DFT results

Calculations on the Br_{i} defect in Ni3Si (Pm-3m) (most stable site, Br takes a site of Si and pushes that atom out, Br next to 10 Ni, one Si atom moved from its own site to a site of Ni, host Ni displaced off the lattice sites, Br taken from Br2 gas) with PBEsol on rescaled r²SCAN geometries (remark: not checked against measurements; the small cell strains the interstitial, raising its energy) yield a solution energy without ZPE correction of 7.36 eV and a solution energy E_sol with r²SCAN ZPE of 7.39 eV. With PBEsol on r²SCAN geometries, we obtain for an extra Li atom in amorphous MoN (relaxed from the largest voids, mean over sites) (remark: not checked against measurements; a learned potential made the glass; the glass settled further at some sites) a solution energy relative to bulk Li of -1.01 eV. With HSE06 on r²SCAN geometries, we obtain for an extra Ni atom in organosilicate glass (SiCOH) with CH2 as a quarter of its bridges (charge 0, mean over cells' lowest sites) (remark: not checked against measurements; the glass is a bond-switching model) a solution energy (atomic Ni reference) of -0.85 eV. Calculations on the Os_{Al} defect in RuAl (Pm-3m) with r2SCAN meta-GGA (remark: not checked against measurements) yield a solution energy of Os relative to bulk Os and bulk Al of 2.07 eV. With PBEsol on r²SCAN geometries, we obtain for amorphous SiOCN with 11% H and one added Ir atom (q = -1 e, Fermi level in mid-gap, arithmetic mean over the global-minimum sites of the cells) (remark: not checked against measurements; the glass is a bond-switching model) a solution energy relative to bulk Ir of 3.09 eV and a solution energy (atomic Ir reference) of -5.28 eV. With optB86b-vdW on r²SCAN geometries, we obtain for Ag on Au's site in AuAl2 (Fm-3m) (remark: not checked against measurements) a solution energy of Ag relative to bulk Ag and bulk Au of 1.29 eV. Calculations on the Na_{Al} defect in NbAl3 (I4/mmm) (lowest-energy inequivalent site) with PBEsol on r²SCAN geometries (remark: not checked against measurements) yield a solution energy of Na relative to bulk Na and bulk Al of 2.57 eV. Calculations on the Sb_{Mo} defect in Mo3Si (Pm-3n) (chemical potentials bounded by the elemental phases or spontaneous vacancy formation, competing compounds not considered) with RPBE on r²SCAN geometries (remark: not checked against measurements) yield a heat of solution of bulk antimony at the Mo-rich limit of 3.45 eV and a heat of solution of bulk antimony at the Si-rich limit of 3.04 eV.